r2SCAN+U predicts that cesium hexachlorotungstate(V) (space group C2/c, no. 15) has a spin polarisation of the current along its most favourable direction of 0.0 %, a maximum altermagnetic spin splitting of 0.00 eV, an avg. altermagnetic splitting ΔE$_{avg}$ of 0.000 eV and a stabilization energy of the best altermagnetic state over the best non-altermagnetic state of -0.3 meV per magnetic atom.
r2SCAN+U gives perovskite potassium vanadium trifluoride a spin polarisation of the current along its most favourable direction of 0.0 %, a maximum altermagnetic spin splitting of 0.00 eV and an avg. altermagnetic splitting ΔE$_{avg}$ of 0.000 eV.
r2SCAN+U+rVV10 gives cobalt(III) oxide (space group R$\bar{3}$c, no. 167) a spin polarisation of the current along its most favourable direction of 0.0 %, a maximum altermagnetic spin splitting of 0.00 eV and an avg. altermagnetic splitting ΔE$_{avg}$ of 0.000 eV.
r2SCAN+U+rVV10 predicts that tungsten tetrachloride (space group C2, no. 5) has a spin polarisation of the current along its most favourable direction of 0.0 %, a maximum altermagnetic spin splitting of 0.00 eV, an avg. altermagnetic splitting ΔE$_{avg}$ of 0.000 eV and a stabilization energy of the best altermagnetic state over the best non-altermagnetic state of -21.1 meV per magnetic atom.
r²SCAN predicts that CuSeO$_{4}$·H$_{2}$O (space group P$\bar{1}$, no. 2) has a spin polarisation of the current along its most favourable direction of 0.0 %, a maximum altermagnetic spin splitting of 0.00 eV and an avg. altermagnetic splitting ΔE$_{avg}$ of 0.000 eV.
r²SCAN predicts that Cu$_{3}$TiO$_{4}$ (space group Pnnm, no. 58) has a spin polarisation of the current along its most favourable direction of 0.0 %, a maximum altermagnetic spin splitting of 0.00 eV, an avg. altermagnetic splitting ΔE$_{avg}$ of 0.000 eV and a stabilization energy of the best altermagnetic state over the best non-altermagnetic state of -4.7 meV per magnetic atom.
r²SCAN gives Ba2LuRuO6 (space group Fm-3m) a spin polarisation of the current along its most favourable direction of 0.0 %.
r2SCAN+rVV10 predicts that sodium iron copper arsenide (Na2FeCuAs2) (space group #72) has a spin polarisation of the current along its most favourable direction of 0.0 %, a maximum altermagnetic spin splitting of 0.00 eV and an avg. altermagnetic splitting ΔE$_{avg}$ of 0.000 eV.